Simulation summary

the gas-phase protolysis Rh(Me-amd)(CO)2 + HCOOH → Rh(HCOO)(CO)2 + HMe-amd, HMe-amd: N,N'-dimethylacetamidine, Me-amd: N,N'-dimethylacetamidinate by ωB97X-D3(BJ) => entropy of the singlet transition state relative to the separated reactants at 298 K and 1 bar -193.2 J/(mol K), zero-point vibrational energy contribution to the enthalpy of activation from separated reactants along the singlet path 2.4 kJ/mol
gas-phase reaction CH3CH2SH + cyclo[OSiH2OSiH2OSiH2] → CH3CH2SSiH2OSiH2OSiH2OH, second reactant: a molecular model of a siloxane ring of three Si; surface modeled: silica by ωB97X-D3(BJ) => entropy of the singlet transition state relative to the separated reactants at 298 K and 1 bar -174.2 J/(mol K), zero-point vibrational energy contribution to the enthalpy of activation from separated reactants along the singlet path 0.1 kJ/mol
reaction CrO2Cl2(g) + Si2H6(g) → CrO2(SiH3)Cl(g) + SiH3Cl(g) by ωB97X-D3(BJ) => entropy of the singlet transition state relative to the separated reactants at 298 K and 1 bar -170.7 J/(mol K), zero-point vibrational energy contribution to the enthalpy of activation from separated reactants along the singlet path 7.6 kJ/mol
formation of Ru(OH)2F4 from RuOF4 and H2O via gas-phase addition by ωB97X-D3(BJ) (remark: spin-contaminated) => ΔS‡(298 K, 1 bar) from separated reactants on the triplet surface -130.0 J/(mol K), zero-point vibrational energy (ZPVE) contribution to the enthalpy of activation from the isolated reactants on the triplet surface -5.5 kJ/mol
the gas-phase reaction MoO2Br2 + Si(OH)(OSiH3)3 → MoO(OSi(OSiH3)3)(OH)Br2, second reactant: a molecular model of a lone silanol; surface modeled: silica by ωB97X-D3(BJ) => entropy of the singlet transition state relative to the separated reactants at 298 K and 1 bar -231.8 J/(mol K), zero-point vibrational energy contribution to the enthalpy of activation from separated reactants along the singlet path -3.3 kJ/mol
the gas-phase ligand exchange Pt(MeCp)(CH3)3 + BCl3 → Pt(MeCp)(CH3)2Cl + BCl2CH3 by ωB97X-D3(BJ) => entropy of the singlet transition state relative to the separated reactants at 298 K and 1 bar -205.2 J/(mol K), zero-point vibrational energy contribution to the enthalpy of activation from separated reactants along the singlet path 5.1 kJ/mol
gas-phase formation of Ir(CH3O)(CO)3 and CH3CHCH2 from Ir(CH2CHCH2)(CO)3 and CH3OH by protonolysis by ωB97X-D3(BJ) => entropy of the singlet transition state relative to the separated reactants at 298 K and 1 bar -167.9 J/(mol K), zero-point vibrational energy contribution to the enthalpy of activation from separated reactants along the singlet path -7.7 kJ/mol
the gas-phase protolysis TaCl5 + CH3CH(CH3)OH → Ta(CH3CH(CH3)O)Cl4 + HCl by ωB97X-D3(BJ) => entropy of the singlet transition state relative to the separated reactants at 298 K and 1 bar -178.1 J/(mol K), zero-point vibrational energy contribution to the enthalpy of activation from separated reactants along the singlet path -9.2 kJ/mol
vapor-phase ligand metathesis of SiF4 with AlCl3 giving SiClF3 and AlCl2F by ωB97X-D3(BJ) => entropy of the singlet transition state relative to the separated reactants at 298 K and 1 bar -159.4 J/(mol K), zero-point vibrational energy contribution to the enthalpy of activation from separated reactants along the singlet path 2.9 kJ/mol
formation of MoF4 and CO2 from MoOF4 and CO by gas-phase O-atom transfer by ωB97X-D3(BJ) => ΔS‡(298 K, 1 bar) from separated reactants on the triplet surface -119.7 J/(mol K), zero-point vibrational energy (ZPVE) contribution to the enthalpy of activation from the isolated reactants on the triplet surface -0.1 kJ/mol
vapor-phase ligand metathesis of WO2Cl2 with Si2H6 giving WH(O)2Cl and SiH3SiH2Cl by ωB97X-D3(BJ) => entropy of the singlet transition state relative to the separated reactants at 298 K and 1 bar -164.1 J/(mol K), zero-point vibrational energy contribution to the enthalpy of activation from separated reactants along the singlet path 6.3 kJ/mol
gas-phase silylation Ru(CH3)Cp(CO)2 + SiH4 → Ru(SiH3)Cp(CO)2 + CH4 by ωB97X-D3(BJ) => entropy of the singlet transition state relative to the separated reactants at 298 K and 1 bar -137.9 J/(mol K), zero-point vibrational energy contribution to the enthalpy of activation from separated reactants along the singlet path 0.7 kJ/mol
the gas-phase reaction Hf(CH3O)3Cp + Si(OH)2(OSiH3)2 → Hf(OSi(OH)(OSiH3)2)(CH3O)2Cp + CH3OH, second reactant: a molecular model of a geminal silanol; surface modeled: silica by ωB97X-D3(BJ) => entropy of the singlet transition state relative to the separated reactants at 298 K and 1 bar -260.5 J/(mol K), zero-point vibrational energy contribution to the enthalpy of activation from separated reactants along the singlet path 2.0 kJ/mol
gas-phase silylation Mo(CH2CHCH2)Cp(CO)2 + Si2H6 → Mo(SiH3)Cp(CO)2 + SiH3CH2CHCH2 by ωB97X-D3(BJ) => entropy of the singlet transition state relative to the separated reactants at 298 K and 1 bar -183.1 J/(mol K), zero-point vibrational energy contribution to the enthalpy of activation from separated reactants along the singlet path 7.8 kJ/mol
the gas-phase silylation MoF5 + SiH4 → Mo(SiH3)F4 + HF by ωB97X-D3(BJ) => entropy of activation at 298 K with respect to the free reactants (doublet channel, 1 bar standard state) -149.1 J/(mol K), zero-point energy correction to the activation enthalpy from separated reactants (doublet pathway) 0.7 kJ/mol
gas-phase formation of Zn(NH2NH)(C2H5) and C2H6 from Zn(C2H5)2 and N2H4 by protonolysis by ωB97X-D3(BJ) => entropy of the singlet transition state relative to the separated reactants at 298 K and 1 bar -160.0 J/(mol K), zero-point vibrational energy contribution to the enthalpy of activation from separated reactants along the singlet path -9.7 kJ/mol